DFT results

MACE-MPA-0 (machine-learned potential) run on Mn2CuAuIn8 in P422, tetragonal finished: E_form = 0.00 eV per atom
DFT (r2SCAN) run on Y2Sc5InN8 in P4/mmm, tetragonal finished: average volume per atom = 12.4 Å³/atom
DFT-PBEsol run on MnFeAs in P-62m, hexagonal finished: E_form = -0.23 eV per atom
GFN1-xTB (tight binding) run on NbWS4 in Cm finished: average volume per atom = 16.3 Å³/atom